First-principles data

We ran r²SCAN+rVV10 on iPrOH adsorbed on amorphous Al2O3 with 7.2 OH per nm² (adsorbed without dissociation, 0.90/nm²) (remark: one small patch, and a learned potential made the glass; the surface is metastable, as it has a lower form) and found that its d_min(O_ads-Al_surf) is 1.97 Å and its largest C-O bond length change upon adsorption is 0.038 Å. When Hacac adsorbed on Al-terminated θ-CuAl2(001) (Hacac: acetylacetone (enol)) is calculated with rev-vdW-DF2, the d_min(O–Al), adsorbate O to surface Al is 1.84 Å, the d_min(C–Al), adsorbate C to surface Al is 2.12 Å, the longest C-C bond length in the adsorbate is 1.52 Å and the r_max(C–O), adsorbate-internal bonds is 1.52 Å. When Hdmap adsorbed on Al/Ni-terminated NiAl(110) (Hdmap: 1-dimethylamino-2-propanol) is calculated with rev-vdW-DF2, the d_min(O–Al), adsorbate O to surface Al is 1.98 Å, the longest C-C bond length in the adsorbate is 1.54 Å, the C–O bond length in the adsorbate is 1.46 Å and the r_max(C–N), adsorbate-internal bonds is 1.47 Å.